Calculated properties

When orthorhombic LiHgVO4 in Cmcm is calculated with r2SCAN+U, the bulk modulus is 61 GPa.
When Ca2BiF in P21/c is calculated with Boltzmann equation in the hybrid HSE06, the share of the lattice thermal conductivity that is tunnelling between modes at 300 K by the Boltzmann equation in HSE06 is 16.81 %, the ratio of the best direction's lattice thermal conductivity to the worst's at 300 K by the Boltzmann equation in HSE06 is 1.20, the lattice thermal conductivity in its worst direction at 300 K by the Boltzmann equation in HSE06 is 1.03 W/(m K), the mean width of the phonons, as a share of their frequency, at 300 K by the Boltzmann equation in HSE06 is 5.00 %, the mean lattice thermal conductivity at 300 K by the Boltzmann equation in HSE06 is 1.14 W/(m K) and the mean lattice thermal conductivity in HSE06 at 300 K in grains of 20 nm is 0.673 W/(m K).